Computed values

PBEsol gives the (001) surface of KBr3 (P-1) (21.0 Å film) a theoretical band gap of 1.71 eV. HSE06 predicts that neutral Hf on the Zr site (HfZr) in rhombohedral Hf4ZrC4N (R3m, rhombohedral) (40-atom cell, from the pure elements) (remark: doubtful: it includes the strain energy of another functional's geometry) has a defect formation enthalpy ΔH_f of -0.03 eV. LDA gives Sc substituting for Ba (20-fold site) in orthorhombic Ba2SiO4 (Pnma) (1 in 8) (remark: doubtful: it includes the strain energy of another functional's geometry) a substitutional energy of 2.30 eV. vdW-DF gives Mn substituting for Rh in CsCl-type RhIn (Pm-3m) (1 in 16) (remark: doubtful: it includes the strain energy of another functional's geometry) a substitutional energy of 1.84 eV. AM05 predicts that a Cd atom occupying an In lattice site (CdIn) in delafossite silver indium oxide (1 in 7) (remark: doubtful: the moment doesn't fit the electron count, so bands are partly filled on this k-mesh) has a total spin magnetic moment of the cell of 0.819 μB and a maximum spin magnetic moment on a single atom of 0.065 μB. r2SCAN gives a Zn atom occupying a Co lattice site (ZnCo) in orthorhombic niobium cobalt boride NbCoB2 (Pnma, orthorhombic) (1 in 8) a near-Fermi-level density of states (DOS, window half-width ≈ 0.4 eV) of 0.480 states/eV per atom. N12 gives the (110) surface of WMo2Co2 (I4mm) (10.9 Å film) a near-Fermi-level density of states (DOS, window half-width ≈ 0.2 eV) of 1.218 states/eV per atom, a DOS spin polarization near E_F of -30.70 % and a maximum spin magnetic moment on a single atom of 0.864 μB. mBEEF predicts that neutral W on the S site (WS) (site 5 of 7) in monoclinic W3MoS7Se (Pm, monoclinic) (24-atom cell) has a total spin magnetic moment of the cell of 2.001 μB and a maximum spin magnetic moment on a single atom of 1.275 μB.